First-principles data

At the r2SCAN+rVV10 level, SnO2(100) [P42/mnm] grown on Ga2AsP(100) [P-4m2] [zincblende (110)], coincidence cell 2 shows a work per unit area to separate the interface into two free surfaces of 1.06 J/m^2, a shortest interfacial contact distance of 1.68 angstrom and a dipole-induced potential shift at the interface of 0.519 eV.
According to r2SCAN+rVV10, Fm-3m MgO(100) on P42/ncm AuI(001) has a work per unit area to separate the interface into two free surfaces of 0.326 J/m^2, a shortest interfacial contact distance of 3.40 angstrom and a dipole-induced potential shift at the interface of -0.189 eV.